Compound  Theory  Remark  Result
cyclo[C(CH2CH3)CH2CH2CHCH] adsorbed on Ru(10-11)  r2SCAN+rVV10//rev-vdW-DF2  the same calculation in rev-vdW-DF2 missed its lab check  energy of formation from CH4(g) and H2(g) 4.62 eV
adsorbed Mo(CH3)Cl on Mo(110)  optB88-vdW//rev-vdW-DF2  the same calculation in rev-vdW-DF2 missed its lab check  formation energy relative to Mo(s), CH4(g), HCl(g) and H2(g) -1.15 eV